DFT results

compound  space group  functional  phonon-limited resistivity at 300 K along the best direction in r2SCAN [μΩ cm]  ratio of the highest to the lowest resistivity by direction in r2SCAN  phonon-limited resistivity at 77 K by Ziman's formula in r2SCAN [μΩ cm]  rise of the phonon-limited resistivity with temperature at 300 K in r2SCAN [% per K]  Drude lifetime of the electrons at 300 K in r2SCAN [fs]  plasma energy in r2SCAN [eV]
tetragonal BaRuHgGe  #129  r²SCAN  49.82  2.16  13.20  0.344  8.6  3.06